Calculated properties

- HfScCoNi (space group Amm2, no. 38): DFT-r2SCAN atomic volume 15.8 A^3/atom
- SnSi<sub>6</sub>C (space group P-42m, no. 111), +2.4% equibiaxial strain in (001): GFN1-xTB (tight binding) calculated bandgap energy 0.00 eV